Q: What does DFT-r2SCAN give for an H atom (neighbours Zn at 1.72 Å (which has 3 O), Zn at 1.73 Å (3 O); nearest O at 2.54 and 2.77 Å) at an O vacancy holding one H (charge 0; as H on metal; the missing O was bonded to 1 In, 1 Ga and 2 Zn; nearest metals Ga at 1.8 Å, Zn at 1.9 Å, Zn at 2.2 Å, In at 2.4 Å and Zn at 3.4 Å) in amorphous InGaZnO$_{4}$ quenched at 270 K/ps (remark: not checked against measurements; a learned potential made the glass; it may ionize in a larger cell; this form is never the stable one in HSE06)?
A: The A$_{iso}$(¹H) is 107 MHz, the ¹H A-tensor principal value (smallest by absolute value) is 104 MHz, the principal hyperfine parameter A$_{ii}$ of ¹H (second largest in magnitude) is 105 MHz and the principal ¹H hyperfine coupling constant of greatest magnitude is 113 MHz.